{"compound": "PdTiGe", "space_group": "P-62m, #189", "system": "(10-10) facet, 13.2 Å film", "method": "optB88-vdW", "near-Fermi-level density of states (DOS, window half-width ≈ 0.2 eV) [states/eV per atom]": 0.542}
{"compound": "W3Ge2Si4", "space_group": "Fmm2, #42", "system": "(100) facet, 4.6 Å film", "method": "DFT-r2SCAN", "near-Fermi-level density of states (DOS, window half-width ≈ 0.2 eV) [states/eV per atom]": 0.586}
{"compound": "PdPtSi2", "space_group": "Pmn21, #31", "system": "(010) facet, 5.6 Å film", "method": "DFT-PBEsol", "near-Fermi-level density of states (DOS, window half-width ≈ 0.2 eV) [states/eV per atom]": 0.573}
{"compound": "Ti", "space_group": "P6/mmm", "system": "(0001) surface, 10.3 Å film", "method": "DFT-PBE", "near-Fermi-level density of states (DOS, window half-width ≈ 0.2 eV) [states/eV per atom]": 1.317}
{"compound": "SnAuCu", "space_group": "I4/mmm, #139", "system": "(001) facet, 19.4 Å film", "method": "DFT-PBE", "near-Fermi-level density of states (DOS, window half-width ≈ 0.2 eV) [states/eV per atom]": 0.445}
{"compound": "Pd3Co4", "space_group": "C2/m, #12", "method": "DFT-r2SCAN", "near-Fermi-level density of states (DOS, window half-width ≈ 0.2 eV) [states/eV per atom]": 0.772, "spin polarization near the Fermi level [%]": -66.31, "highest spin moment of any atom [μ_B]": 2.075}
{"compound": "RuAl", "system": "(110) slab, about 8 Å thick, with Ti for the outermost Al", "method": "DFT-PBE", "near-Fermi-level density of states (DOS, window half-width ≈ 0.2 eV) [states/eV per atom]": 0.794}
{"compound": "HfNb3Ti2C6", "space_group": "C2/m", "system": "(100) surface, 6.6 Å film", "method": "AM05", "near-Fermi-level density of states (DOS, window half-width ≈ 0.2 eV) [states/eV per atom]": 0.240}
{"compound": "Ni2Fe3", "space_group": "R-3m, #166", "method": "DFT-r2SCAN", "near-Fermi-level density of states (DOS, window half-width ≈ 0.2 eV) [states/eV per atom]": 0.908, "spin polarization near the Fermi level [%]": -69.82, "highest spin moment of any atom [μ_B]": 2.902, "expt.": "Fe0.6Ni0.4 (alloy, Fm-3m): ordered moment 2.44 μB (polycrystal, for Fe, 298 K, disordered, neutron scattering)"}
{"compound": "TiVSi4", "space_group": "Amm2", "method": "DFT-PBE", "near-Fermi-level density of states (DOS, window half-width ≈ 0.2 eV) [states/eV per atom]": 0.492}
{"compound": "D019 Mg0.25Cd0.75", "space_group": "P63/mmc, #194", "system": "(0001) facet, 12.6 Å film", "method": "DFT-PBE", "remark": "doubtful", "near-Fermi-level density of states (DOS, window half-width ≈ 0.2 eV) [states/eV per atom]": 0.267}
{"compound": "CuLaSbO", "space_group": "P4/nmm, #129", "method": "DFT-r2SCAN", "near-Fermi-level density of states (DOS, window half-width ≈ 0.2 eV) [states/eV per atom]": 0.302}
{"compound": "Cr2Nb2CN", "space_group": "P4mm, #99", "system": "(110) facet, 8.6 Å film", "method": "DFT-r2SCAN", "remark": "doubtful", "near-Fermi-level density of states (DOS, window half-width ≈ 0.2 eV) [states/eV per atom]": 0.539}
{"compound": "RuTiGe", "space_group": "P4/nmm, #129", "system": "(001) facet, 18.2 Å film", "method": "DFT-PBEsol", "near-Fermi-level density of states (DOS, window half-width ≈ 0.2 eV) [states/eV per atom]": 0.445}
{"compound": "ordered Si1.5Ge0.5C", "space_group": "I-4m2, #119", "system": "(100) facet, 4.9 Å film", "method": "DFT-r2SCAN", "near-Fermi-level density of states (DOS, window half-width ≈ 0.2 eV) [states/eV per atom]": 0.278}
{"compound": "ZrTiSi4", "space_group": "Amm2", "system": "(010) surface, 5.4 Å film", "method": "DFT (LDA)", "near-Fermi-level density of states (DOS, window half-width ≈ 0.2 eV) [states/eV per atom]": 0.806}